crystal, space group, system, theory, volume [Å³/atom]
PtAu₂Cu, Cmmm, -, GGA-PBEsol, 15
ZrTaV₂Ge₂, P4mm, -, PET-OMAD-S (machine-learned potential), 16
boron antimonide, P4₂/mnm, -, HISS, 19
ScNi₄Cu, F4̄3m, -, LDA, 12
CdHg2BeS4, Cm, -, GGA-PBEsol, 22
VFeSb, F-43m, +0.5% uniaxial strain along [001], GGA-PBEsol, 16
In4S3SeTe2, R3m, -, LDA, 24
Ba2Nb2O7, C2/m, -, GGA-PBEsol, 20